PET-OMAD-S (machine-learned potential) gives half-Heusler TiIrAs [F-43m, no. 216] (external pressure of 2 GPa) a lowest optical phonon at the zone centre (negative if imaginary) of 195.6 cm⁻¹.

PET-MAD-S 1.6 (machine-learned potential) gives δ-AuSn (ε_[0001] = +0.5%, uniaxial) a lowest optical phonon at the zone centre (negative if imaginary) of 48.46 cm⁻¹.

DFT-PBEsol gives Sr2MgAs2 [Cmc21] a lowest optical phonon at the zone centre (negative if imaginary) of 76.00 cm⁻¹, a mean lattice thermal conductivity at 300 K of 2.451 W/(m K) and a mean lattice thermal conductivity at 300 K with a single isotope of each element of 2.466 W/(m K).

DFT-r2SCAN predicts that InGa2P3 [C2/m] has a lowest optical phonon at the zone centre (negative if imaginary) of 57.76 cm⁻¹, a mean lattice thermal conductivity at 300 K of 24.00 W/(m K) and a mean lattice thermal conductivity at 300 K with a single isotope of each element of 24.32 W/(m K).

DFT-r2SCAN gives MgRuGa [Pmmm, no. 47] ((100) in-plane biaxial strain of +0.8%) a lowest optical phonon at the zone centre (negative if imaginary) of 144.9 cm⁻¹.

DFT-HSE06 predicts that Ba2AuCu [R3m, no. 160] has a lowest optical phonon at the zone centre (negative if imaginary) of 48.08 cm⁻¹.

DFT-PBEsol gives Na2TaBiO6 [R3, no. 146] ((0001) in-plane biaxial strain of -1.6%) a lowest optical phonon at the zone centre (negative if imaginary) of 93.40 cm⁻¹, a mean electronic relative permittivity of 5.799, a long-wavelength refractive index (mean over directions) of 2.408 and a birefringence (extraordinary less ordinary index) of 0.072.

DFT-PBEsol gives Zn3Se2Te [Imm2] a lowest optical phonon at the zone centre (negative if imaginary) of 57.56 cm⁻¹.